With DFT (LDA), we obtain for ordered Hf$_{0.5}$Zr$_{0.5}$Zn [Fm$\bar{3}$m] a formation energy per atom of -0.22 eV atom⁻¹.

With r²SCAN+D3(BJ), we obtain for CuAgPt [P3m1] a formation energy per atom of -0.05 eV atom⁻¹.

Calculations on La2Cd4Zn2GaSn [C222] with DFT-r2SCAN yield a formation energy per atom of -0.34 eV atom⁻¹.

Calculations on CuHf [P4/nmm] with r²SCAN+rVV10 yield a formation energy per atom of -0.16 eV atom⁻¹.

Calculations on Al$_{2}$Au$_{2}$Y [I4/mmm] with MS-B86bl yield a formation energy per atom of -0.84 eV atom⁻¹.

With mBEEF, we obtain for CrTiAg$_{2}$S$_{4}$ [P2/m] (remark: doubtful) a formation energy per atom of -0.84 eV atom⁻¹.

Calculations on Cu$_{3}$Ti [Pm$\bar{3}$m] with DFT (LDA) (remark: doubtful) yield a formation energy per atom of 0.13 eV atom⁻¹.

Calculations on SrAu2AgZn2 [P-3m1] with DFT-PBEsol yield a formation energy per atom of -0.40 eV atom⁻¹.